First-principles data

monoclinic tritin tetroxide [P21/c, monoclinic] / DFT-r2SCAN / formation energy: -1.59 eV per atom
TlAlO2 [R32] / evGW0 from PBE / least direct gap by evGW0: 4.42 eV
antiperovskite Ca3NSb, (110) slab / r2SCAN+rVV10 / surface energy: 1.14 J/m²
orthorhombic Ba-La-Pt compound BaLaPt2 [Pmmn, orthorhombic] / DFT-r2SCAN / density: 10.06 g/cm³ / cohesive energy: 5.40 eV/atom / states at Fermi level: 0.593 per eV per atom